Computed values

ordered In0.5Ga0.5P (P3m1), constrained to the InGaAs2 lattice
functional: PBE
average nearest-neighbor distance: 2.538 angstrom
average distance from the P site to its 4 nearest neighbors: 2.590 angstrom

SrCaTi2O6 (I-42m), +4.5% shear strain between [100] and [001]
functional: PBEsol
average nearest-neighbor distance: 2.018 angstrom
longest Ca–neighbour distance in the first coordination sphere: 2.974 angstrom

As2O2ClBr, two-dimensional structure
functional: PBEsol
average nearest-neighbor distance: 2.097 angstrom
thickness excluding van der Waals radii: 5.448 angstrom
a-axis length: 3.460 angstrom
b lattice parameter: 8.099 angstrom
average distance from the As site to its 4 nearest neighbors: 2.174 angstrom

MnP-type FeAs (Pnma), +1.5% equibiaxial strain in (100), other strain components zero
functional: PBEsol
average nearest-neighbor distance: 2.319 angstrom
smallest first-neighbour distance of arsenic: 2.319 angstrom
longest As–neighbour distance in the first coordination sphere: 2.490 angstrom

Bi2AsSb3Se4Te5, two-dimensional structure, ε = +2.4% along the shortest lattice translation, zero transverse strain
functional: LDA
average nearest-neighbor distance: 2.876 angstrom
thickness excluding van der Waals radii: 6.998 angstrom
smallest first-neighbour distance of selenium: 2.755 angstrom
longest Se–neighbour distance in the first coordination sphere: 3.058 angstrom

Bi2SSeTe, two-dimensional structure, in-plane strain: +0.75%, biaxial
functional: PBEsol
average nearest-neighbor distance: 2.884 angstrom
thickness excluding van der Waals radii: 7.074 angstrom
smallest first-neighbour distance of tellurium: 3.211 angstrom
longest Te–neighbour distance in the first coordination sphere: 3.211 angstrom

Co2ZrSi2 (I4/mmm), -2.25% uniaxial strain along [110], other dimensions held
functional: PBEsol
average nearest-neighbor distance: 2.328 angstrom
smallest first-neighbour distance of cobalt: 2.207 angstrom
longest Co–neighbour distance in the first coordination sphere: 2.207 angstrom

cubic perovskite SrHfO3
functional: PBEsol
remark: doubtful
average nearest-neighbor distance: 2.218 angstrom
average distance from the Hf site to its 6 nearest neighbors: 2.048 angstrom